Calculated properties

Q: What does DFT (PBEsol) give for a sheet of InSbTe3 (+0.75% biaxial strain in its plane)?
A: The mean NN distance is 2.965 Å, the thickness t measured between outermost atomic centres is 7.009 Å, the shortest In nearest-neighbour distance is 2.868 Å and the longest center-to-vertex distance in the In coordination polyhedron is 3.130 Å.